Simulation summary

Q: What does HSE03 give for BiSbSTe2 (R3m)?
A: The theoretical direct band gap is 0.736 eV.

Q: What does DFT (PBEsol) give for a B20 CrSi(001) slab (t_film = 4.5 Å) (remark: doubtful)?
A: The DOS near E_F (about ±0.2 eV) is 0.590 states/eV per atom.

Q: What does optB88-vdW give for a zinc-blende SiGe(110) slab (F4̄3m) (film thickness: 15.7 Å, termination: H)?
A: The theoretical direct band gap is 1.122 eV.

Task: estimate the MACE-MPA-0 (machine-learned potential) result for a neutral Sn-on-Ti antisite in TiSn2Se6 (P-3m1) (36-atom cell, from the pure elements) (remark: doubtful: it includes the strain energy of another functional's geometry).
Answer: formation energy E_f 2.2 eV

Task: estimate the DFT (PBE) result for cubic perovskite CaSnO3 (Pm-3m).
Answer: relative permittivity ε_r (electronic contribution, averaged over directions) 4.244, static refractive index n(0) averaged over directions 2.060 and n_e − n_o 0.000

Q: What does DFT-LDA give for a freestanding sheet of MoSeTe (P6₃mc) (layer number N = 1) (remark: doubtful)?
A: The conduction-band effective mass is 0.61 mₑ.

Task: estimate the DFT (r2SCAN) result for a neutral F vacancy in RbBe₂BO₃F₂ (R32) (periodic cell with 36 atoms).
Answer: average displacement of first-nearest-neighbor atoms away from the defect site 0.051 Å and max. displacement of host atoms 0.051 Å

Task: estimate the DFT-LDA result for As substituting for Si in Ti3Co3GeSi2 (P-62m) (25% As).
Answer: DOS near E_F (about ±0.4 eV) 0.748 states/eV per atom